Calculated properties

| Compound | Symmetry | System | Theory | Remark | Result |
|---|---|---|---|---|---|
| monoclinic K2SrZn2SeS3 | Cm | - | r2SCAN | doubtful | direction-averaged hole mass mh (harmonic mean) 0.938 m_e |
| monoclinic Sn2GeS2Se4 | C2/m | - | r2SCAN+D3(BJ)-ATM | - | direction-averaged hole mass mh (harmonic mean) 0.533 m_e |
| monoclinic CsTaAsPO8 | Cm | - | r2SCAN | doubtful: two programs disagree under PBEsol | direction-averaged hole mass mh (harmonic mean) 4.332 m_e |
| orthorhombic Sc2O2ClBr | Pmm2 | sheet, 1 layer | r2SCAN+D3(BJ)-ATM | - | direction-averaged hole mass mh (harmonic mean) 1.121 m_e |
| triclinic Ca4GeTe3S2 | P1 | - | TASK | - | direction-averaged hole mass mh (harmonic mean) 0.710 m_e |
| triclinic ZnGa2S2Te2 | P1 | - | LDA+U | - | direction-averaged hole mass mh (harmonic mean) 0.280 m_e |
| KBiSSe | R3m | - | WC | doubtful | direction-averaged hole mass mh (harmonic mean) 1.504 m_e |
| Ba3Sr3Ta2N6 | Pm | - | HSE06 | doubtful | direction-averaged hole mass mh (harmonic mean) 1.092 m_e |
| triclinic Si2SeS | P1 | - | rev-vdW-DF2 | - | direction-averaged hole mass mh (harmonic mean) 0.909 m_e; energy of mixing ΔE_mix (reference states: SiSe and SiS, both in space group Cmc21) 1.370 meV atom⁻¹ |
| monoclinic Sc2CuAgO4 | C2/m | - | LDA | - | direction-averaged hole mass mh (harmonic mean) 1.440 m_e |
| monoclinic Mo2SeTe3 | Cm | sheet, 3 layers | r2SCAN+rVV10 | doubtful | direction-averaged hole mass mh (harmonic mean) 0.678 m_e |
| orthorhombic Ba3PbO4 | Amm2 | - | rev-vdW-DF2 | - | direction-averaged hole mass mh (harmonic mean) 0.378 m_e |